[Stillinger-Weber (force field)] cinnabar-type CdTe (P3121), -0.75% biaxial strain in the (0001) plane: E(ε) − E(0) = 0.436 meV per atom, average in-plane normal stress (+ tensile, − compressive) = -0.287 GPa
[PET-OMAD-S (machine-learned potential)] cubic CsPbBr3 (Pm-3m), +3.6% shear strain between [110] and [001]: E(ε) − E(0) = 0.494 meV per atom, τ_shear = 0.118 GPa
[optB88-vdW] beta-Li2BeSiO4, +2.25% uniaxial strain along [010]: E(ε) − E(0) = 1.898 meV per atom, uniaxial stress (tension positive) = 2.856 GPa
[PET-OMAD-S (machine-learned potential)] Ta3Mo3ZnGe (R3), +2.4% uniaxial strain along [0001], other dimensions held: E(ε) − E(0) = 8.292 meV per atom, uniaxial stress (tension positive) = 6.933 GPa
[GFN1-xTB (tight binding)] BN (F-43m, #216), +1.5% biaxial strain in the (111) plane: E(ε) − E(0) = 8.354 meV per atom, average in-plane normal stress (+ tensile, − compressive) = 14.67 GPa
[PBE+D3(BJ)] trigonal Te, +3.6% uniaxial strain along [0001], other dimensions held: E(ε) − E(0) = 10.73 meV per atom, uniaxial stress (tension positive) = 2.897 GPa
[AM05] Al2NP (P3m1, #156), -1% biaxial strain in the (0001) plane: E(ε) − E(0) = 2.137 meV per atom, average in-plane normal stress (+ tensile, − compressive) = -2.092 GPa
[CHGNet 0.3.0 (machine-learned potential)] Y2O3 (P-421c, #114), +2.4% biaxial strain in the (110) plane: E(ε) − E(0) = 7.780 meV per atom, average in-plane normal stress (+ tensile, − compressive) = 2.728 GPa
[GFN1-xTB (tight binding)] W3MoSe7Te (P3m1, #156), +1% uniaxial strain along [1-100]: E(ε) − E(0) = 0.981 meV per atom, uniaxial stress (tension positive) = 1.614 GPa
[DFT-PBE] ScTaO4 (Pnc2, #30), +1.6% uniaxial strain along [001], other dimensions held: E(ε) − E(0) = 2.326 meV per atom, uniaxial stress (tension positive) = 3.838 GPa
[GFN1-xTB (tight binding)] Ni6GeSi5 (Pmm2, #25), -3.6% biaxial strain in the (001) plane, other dimensions held (remark: doubtful: it relaxed to a cell whose proportions differ from the given one's by over 8%): E(ε) − E(0) = 19.99 meV per atom, average in-plane normal stress (+ tensile, − compressive) = -7.542 GPa
[DFT-PBE] BaSrTa2O6 (P4/mmm, #123), +1.6% uniaxial strain along [100], other dimensions held: E(ε) − E(0) = 3.268 meV per atom, uniaxial stress (tension positive) = 4.761 GPa
[DFT-r2SCAN] ordered W0.75Mo0.25O3 (Amm2, #38), -1.2% uniaxial strain along [010]: E(ε) − E(0) = 1.511 meV per atom, uniaxial stress (tension positive) = -2.723 GPa
[DFT-PBEsol] TiSn3S8 (R-3m, #166), +1.5% biaxial strain in the (0001) plane: E(ε) − E(0) = 2.439 meV per atom, average in-plane normal stress (+ tensile, − compressive) = 1.218 GPa
[MACE-MPA-0 (machine-learned potential)] ordered In1.5Ga0.5S3 (R3, #146), +3% biaxial strain in the (0001) plane: E(ε) − E(0) = 17.27 meV per atom, average in-plane normal stress (+ tensile, − compressive) = 4.090 GPa
[optB88-vdW] ZrPtS4 (C2/m), -1.5% biaxial strain in the (100) plane: E(ε) − E(0) = 4.257 meV per atom, average in-plane normal stress (+ tensile, − compressive) = -2.208 GPa
[PET-MAD-S 1.6+D3(BJ) (machine-learned potential)] InGa2As3 (P3m1), +1.6% biaxial strain in the (10-10) plane, other dimensions held: E(ε) − E(0) = 5.696 meV per atom, average in-plane normal stress (+ tensile, − compressive) = 2.259 GPa
[GFN1-xTB (tight binding)] NbTi3C4 (R-3m, #166), +1% biaxial strain in the (0001) plane: E(ε) − E(0) = 2.889 meV per atom, average in-plane normal stress (+ tensile, − compressive) = 4.573 GPa
[DFT (LDA)] Hf3ZrO8 (Pmm2), -0.5% uniaxial strain along [001]: E(ε) − E(0) = 0.362 meV per atom, uniaxial stress (tension positive) = -1.817 GPa
[PET-OMat-S (machine-learned potential)] ordered Cd0.75Zn0.25S (P-43m, #215), -1% biaxial strain in the (001) plane: E(ε) − E(0) = 0.912 meV per atom, average in-plane normal stress (+ tensile, − compressive) = -0.601 GPa
[DFT-PBE] LuSi2NbO8 (I-4m2), +3.6% biaxial strain in the (100) plane: E(ε) − E(0) = 39.49 meV per atom, average in-plane normal stress (+ tensile, − compressive) = 14.57 GPa
[DFT-PBE] Hf2CN (P4/mmm, #123), +3% biaxial strain in the (100) plane, other dimensions held (remark: doubtful): E(ε) − E(0) = 39.82 meV per atom
[DFT-PBEsol] t-ZrO2, -2.25% uniaxial strain along [110]: E(ε) − E(0) = 7.838 meV per atom, uniaxial stress (tension positive) = -9.746 GPa
[PET-OMat-S (machine-learned potential)] La3Al3N2O6 (Cm, #8), -2.4% uniaxial strain along [001]: E(ε) − E(0) = 4.276 meV per atom, uniaxial stress (tension positive) = -3.752 GPa
[GFN1-xTB (tight binding)] W4S3Se5 (Cm), +3% uniaxial strain along [010]: E(ε) − E(0) = 8.568 meV per atom, uniaxial stress (tension positive) = 4.864 GPa
[MEAM (force field)] Nb4C3 (R-3m), -1% uniaxial strain along [11-20] (remark: doubtful: the cells may differ in a second way, such as a distortion that only some of them made, so their differences needn't come from the stated change): E(ε) − E(0) = 0.827 meV per atom, uniaxial stress (tension positive) = -3.125 GPa
[GFN1-xTB (tight binding)] ordered Ge0.3125Si0.6875 (Pm, #6), +2% biaxial strain in the (010) plane: E(ε) − E(0) = 8.851 meV per atom, average in-plane normal stress (+ tensile, − compressive) = 3.030 GPa
[DFT-PBEsol] KPtS6I (P312), +1.5% biaxial strain in the (10-10) plane: E(ε) − E(0) = 1.124 meV per atom, average in-plane normal stress (+ tensile, − compressive) = 0.448 GPa
[DFT (LDA)] PbSn (R-3m, #166), -3% biaxial strain in the (10-10) plane (remark: doubtful): E(ε) − E(0) = 8.020 meV per atom
[SevenNet-l3i5 (machine-learned potential)] ordered Ge1.5Si1.5N4 (C2, #5), -1% biaxial strain in the (010) plane: E(ε) − E(0) = 1.951 meV per atom, average in-plane normal stress (+ tensile, − compressive) = -2.939 GPa
[DFT-PBE] Hf4CP4 (I4/mmm, #139), -2.4% biaxial strain in the (001) plane: E(ε) − E(0) = 15.54 meV per atom, average in-plane normal stress (+ tensile, − compressive) = -4.422 GPa
[PET-MAD-S 1.6 (machine-learned potential)] TiTa2Nb3N6 (Cm, #8), +6.75% shear strain between [001] and [010]: E(ε) − E(0) = 22.48 meV per atom, τ_shear = 9.941 GPa